1. Li5Br4F (R-3m, no. 166): DFT-PBEsol (remark: doubtful: the cell is unstable against strain in DFT) VRH-averaged elastic modulus E 28.64 GPa, ν_VRH 0.353, polycrystalline longitudinal sound velocity 3.641 km s⁻¹, polycrystalline transverse sound velocity 1.734 km s⁻¹, Debye temperature derived from elastic moduli 223.2 K